According to r²SCAN+rVV10, BiKPt in P6̄m2 has a crystallographic density D_x of 7.94 g/cm^3, a ΔE vs. competing phases of 170 meV/atom, a cohesive energy per atom of 3.41 eV atom⁻¹ and a N(E_F) of 0.71 per eV per atom.

According to DFT-HSE06, Ga₂Ge₂O₇ in C2/m has a net spin moment of 0.00 Bohr magnetons per atom.

At the DFT-r2SCAN level, the (021) Co₃CuNi₂Pt₃ surface in C2 shows a surface energy of 2.14 J m-2.

At the DFT-r2SCAN level, Al₈N₁₂Ti₃ in Cm shows a net spin moment of 0.00 Bohr magnetons per atom.